Within r2SCAN meta-GGA, Li4ScOsO6 (space group C2) is found to have a mean Bader basin volume (Li) of 3.0 Å³, a mean Bader basin volume (Sc) of 8.0 Å³, a mean Bader basin volume (Os) of 10.7 Å³ and a mean Bader basin volume (O) of 13.7 Å³.
SrAg8Al4 (space group I4/mmm) was studied in r2SCAN meta-GGA (remark: metallic, and in good metals electrons carry most of the heat), where its bulk over shear modulus equals 2.82, its longitudinal sound speed equals 4.18 km/s, its transverse sound speed equals 2.05 km/s, its mean sound speed equals 2.31 km/s, its Debye temperature equals 261 K and its minimum lattice thermal conductivity equals 0.67 W/(m K).
C14H17N3O4S (space group P-1) was studied in r²SCAN+rVV10, where its electrons per atom (filled shells, C 2p) equals 2.6, its band centre from the valence band top (filled shells, C 2p) equals -5.56 eV, its electrons per atom (filled shells, H 1s) equals 0.6, its band centre from the valence band top (filled shells, H 1s) equals -5.99 eV, its electrons per atom (filled shells, O 2p) equals 4.3 and its band centre from the valence band top (filled shells, O 2p) equals -4.51 eV.
Within r²SCAN+rVV10, K3SbBr6 (space group P21/c) is found to have a nearest neighbours (Sb–Br) of 2.81 Å and a nearest neighbours (K–Br) of 3.18 Å.